r²SCAN+rVV10 gives Zn(iPr)2 adsorbed on α-cristobalite SiO2(101) with 4.9 single silanols per nm² (molecularly adsorbed at 0.61 per nm²) (remark: this method missed its lab check) an energy of adsorption, negative when adsorption is favorable of -0.75 eV.